First-principles data

Within r2SCAN + T-matrix and Boltzmann transport, Ni on C's site in 4H-SiC in P63mc (4H polytype, quasi-cubic (k) C site, neutral, 1e20 defects/cm³, averaged over directions) (remark: this method missed its lab check) is found to have a phonon thermal conductivity at 300 K with mean free paths limited to 20 nm by boundary scattering of 21.7 W/(m·K), a phonon thermal conductivity at 300 K with mean free paths limited to 100 nm by boundary scattering of 39.6 W/(m·K) and a phonon thermal conductivity at 300 K with mean free paths limited to 1000 nm by boundary scattering of 59.2 W/(m·K).